DFT results

## orthorhombic SrLi₂AsH (Cmcm)
DFT (r2SCAN) results
computed smallest direct gap: 1.97 eV

## monoclinic WMgYNaO₆ (P2₁)
DFT (r2SCAN) results
conduction-band effective mass: 4.00 m_0

## tetragonal ordered RuGa₀.₅Al₀.₅ (P4/mmm)
DFT (r2SCAN) results
volume-specific absorption cross-section σ_abs/V of a small sphere in H₂O (400–700 nm): 24 μm²/μm³
volume-specific absorption cross-section σ_abs/V of a small sphere in H₂O (700–1350 nm): 3.8 μm²/μm³

## tetragonal Mg₅La₂Ca (I4/mmm)
DFT (r2SCAN) results
stiffness coefficient c11: 59.8 GPa
stiffness coefficient c12: 4.9 GPa
stiffness coefficient c13: 30.0 GPa
stiffness coefficient c33: 40.7 GPa
stiffness coefficient c44: 31.1 GPa
stiffness coefficient c66: 3.6 GPa